{"formula": "intermediate in the aqueous cleavage of the Ga-N bond of GaF2(H2O)-NHGa(OH)2(H2O) (a cluster model of GaN) by H2O2 (keeping its O-O bond)", "case": "3 further explicit waters, etchant at 1 mol/L, a path on which the metal first binds the new group; at this point: with the bond whole and a new group other than water on the metal", "xc": "ωB97M-V/SMD//B3LYP-D4", "Ga-N Wiberg bond order (bond to the leaving group)": 0.51, "intrinsic atomic orbital charge on the central Ga [e]": 1.38, "intrinsic atomic orbital charge on the leaving N [e]": -0.95}
{"formula": "intermediate formed during Ga–N scission of the GaN model cluster Ga(OH)F(H2O)-NHGa(OH)2(H2O) by aqueous HF", "case": "3 further explicit waters, etchant at 1 mol/L, a path on which the metal first binds the new group; at this point: with the bond whole and a new group other than water on the metal", "xc": "ωB97M-V/SMD//B3LYP-D4", "Ga-N Wiberg bond order (bond to the leaving group)": 0.47, "intrinsic atomic orbital charge on the central Ga [e]": 1.34, "intrinsic atomic orbital charge on the leaving N [e]": -0.95}